DFT results

crystal; symmetry; observed; theory; result
orthorhombic lead(II) zirconate; -; density 8.3 g/cm³; DFT-r2SCAN; "ρ_calc 8.00 g/cm3; E_compound − E_competing phases 34 meV/atom; E_coh 6.12 eV atom⁻¹"
monoclinic F2 O3 Rb6 Te2; No. 8; -; DFT-r2SCAN; "ρ_calc 4.06 g/cm3; E_compound − E_competing phases 10 meV/atom; E_coh 3.40 eV atom⁻¹"
monoclinic Br4 Se1 W1; No. 9; -; DFT-r2SCAN; "ρ_calc 4.80 g/cm3; E_compound − E_competing phases 8 meV/atom; E_coh 3.18 eV atom⁻¹"
triclinic O4 Pt2 Ra1; No. 2; -; DFT-r2SCAN; "ρ_calc 10.67 g/cm3; E_compound − E_competing phases -26 meV/atom; E_coh 4.82 eV atom⁻¹; D(EF) 0.36 per eV per atom"
trigonal In1 Li3 O3; No. 162; In1 Li3 O3 (P-3c1): density 4.4 g/cm³ (single crystal, X-ray density, X-ray diffraction); r2SCAN+rVV10; "ρ_calc 4.39 g/cm3; E_compound − E_competing phases 72 meV/atom; E_coh 4.22 eV atom⁻¹"
IrSbSe; Pmn21; IrSbSe (pyrite type, P213): density 11.04 g/cm³ (298 K, ordered, X-ray density); r2SCAN+rVV10; "ρ_calc 10.51 g/cm3; E_compound − E_competing phases 29 meV/atom; E_coh 4.89 eV atom⁻¹"
Na2InSn; P-6m2; -; r2SCAN+rVV10; "ρ_calc 3.88 g/cm3; E_compound − E_competing phases 81 meV/atom; E_coh 2.28 eV atom⁻¹; D(EF) 0.18 per eV per atom"
cubic titanium(II) oxide; No. 225; density 4.93 g/cm³ (NaCl structure, about 16% of lattice sites vacant), cohesive energy 6.42 eV per atom (cubic, atomization enthalpy at 298 K, thermochemical cycle); DFT-r2SCAN; "ρ_calc 5.36 g/cm3; E_compound − E_competing phases 293 meV/atom; E_coh 6.27 eV atom⁻¹; D(EF) 0.53 per eV per atom"
orthorhombic Ag1 Cl1 In2 S3; No. 44; -; DFT-r2SCAN; "ρ_calc 4.75 g/cm3; E_compound − E_competing phases 6 meV/atom; E_coh 3.33 eV atom⁻¹"
WNiB2; Pmma; -; DFT-r2SCAN; "ρ_calc 11.79 g/cm3; E_compound − E_competing phases 138 meV/atom; D(EF) 0.31 per eV per atom"
HfMo2O8; P-3m1; -; DFT-r2SCAN; "ρ_calc 4.54 g/cm3; E_compound − E_competing phases -9 meV/atom; E_coh 6.22 eV atom⁻¹"
rhombohedral I2 S1 Sn2; No. 166; I2 S1 Sn2 (α, monoclinic): density 5.21 g/cm³; rev-vdW-DF2; "ρ_calc 5.19 g/cm3; E_compound − E_competing phases 36 meV/atom"
hexagonal Cr1 Nb1 Si1; No. 189; density 6.6 g/cm³ (Fe2P type, direct density measurement); DFT-PBE; "ρ_calc 6.80 g/cm3; E_compound − E_competing phases 19 meV/atom; E_coh 5.73 eV atom⁻¹; D(EF) 0.58 per eV per atom"
monoclinic Ac1 Cu3 O6 Sr2; No. 12; -; r2SCAN+rVV10; "ρ_calc 7.04 g/cm3; E_compound − E_competing phases 22 meV/atom; E_coh 5.25 eV atom⁻¹; D(EF) 0.14 per eV per atom"
ZrNiCuSn; F-43m; -; DFT-r2SCAN; "ρ_calc 8.71 g/cm3; E_compound − E_competing phases 195 meV/atom; E_coh 4.74 eV atom⁻¹; D(EF) 0.35 per eV per atom"
A15 Mo3Sn; No. 223; -; DFT-r2SCAN; "ρ_calc 10.22 g/cm3; E_compound − E_competing phases 55 meV/atom; E_coh 4.98 eV atom⁻¹; D(EF) 0.55 per eV per atom"
RbSn2F3; P-3m1; -; r2SCAN+rVV10; "ρ_calc 5.19 g/cm3; E_compound − E_competing phases 274 meV/atom; E_coh 3.75 eV atom⁻¹; D(EF) 0.14 per eV per atom"
cubic Ag3 Br4 Li1; No. 221; -; r2SCAN+rVV10; "ρ_calc 5.82 g/cm3; E_compound − E_competing phases 16 meV/atom; E_coh 2.88 eV atom⁻¹"
hexagonal H4 La1 Ni2; No. 191; -; DFT-r2SCAN; "ρ_calc 6.16 g/cm3; E_compound − E_competing phases 195 meV/atom; E_coh 3.50 eV atom⁻¹; D(EF) 0.23 per eV per atom"
TaNbO2Cl4; P-1; -; r2SCAN+rVV10; "ρ_calc 4.66 g/cm3; E_compound − E_competing phases 30 meV/atom; E_coh 5.40 eV atom⁻¹"
rock-salt columbium carbide; -; density 7.85 g/cm³ (face-centred cubic), cohesive energy 384 kcal/mol; r2SCAN+rVV10; "ρ_calc 7.78 g/cm3; E_compound − E_competing phases -5 meV/atom; E_coh 7.91 eV atom⁻¹; D(EF) 0.35 per eV per atom"
cubic Al3 Ir4 Zn1; No. 229; -; DFT-PBEsol; "ρ_calc 14.24 g/cm3; D(EF) 0.15 per eV per atom"
Ag2PbZnS4; I-4; -; r2SCAN+rVV10; "ρ_calc 5.48 g/cm3; E_compound − E_competing phases 111 meV/atom; E_coh 3.28 eV atom⁻¹"
tetragonal Ba2 Bi3 K2 Na1; No. 121; -; r2SCAN+rVV10; "ρ_calc 5.09 g/cm3; E_compound − E_competing phases 65 meV/atom; E_coh 2.65 eV atom⁻¹"
cubic Pt1 Sb1 Se1; No. 198; -; DFT-r2SCAN; "ρ_calc 10.08 g/cm3; E_compound − E_competing phases 22 meV/atom; E_coh 4.06 eV atom⁻¹; D(EF) 0.44 per eV per atom"
hexagonal B10 Mg3 Ti2; No. 191; -; DFT-r2SCAN; "ρ_calc 3.36 g/cm3; E_compound − E_competing phases 4 meV/atom; E_coh 5.65 eV atom⁻¹; D(EF) 0.14 per eV per atom"
orthorhombic Ge1 Hf1 Pt1; No. 62; -; DFT-r2SCAN; "ρ_calc 14.74 g/cm3; E_compound − E_competing phases 112 meV/atom; E_coh 6.29 eV atom⁻¹; D(EF) 0.05 per eV per atom"
La2NiFeO6; C2/m; -; DFT-r2SCAN; "ρ_calc 6.94 g/cm3; E_compound − E_competing phases 7 meV/atom; E_coh 6.06 eV atom⁻¹"
cubic As1 Rh1 Te1; No. 198; As1 Rh1 Te1 (pyrite-type derivative): density 8.66 g/cm³ (298 K, X-ray density); r2SCAN+D4; "ρ_calc 8.59 g/cm3; E_compound − E_competing phases -42 meV/atom"
rhombohedral I1 O6 Sb1; No. 148; -; DFT-r2SCAN; "ρ_calc 6.15 g/cm3; E_compound − E_competing phases 42 meV/atom; E_coh 3.28 eV atom⁻¹"
monoclinic yttrium metaborate; No. 15; -; r2SCAN+rVV10; "ρ_calc 3.81 g/cm3; E_compound − E_competing phases 4 meV/atom; E_coh 7.01 eV atom⁻¹"
Sc2AsTe; P63/mmc; -; DFT-r2SCAN; "ρ_calc 5.32 g/cm3; E_compound − E_competing phases -30 meV/atom; E_coh 4.85 eV atom⁻¹; D(EF) 0.54 per eV per atom"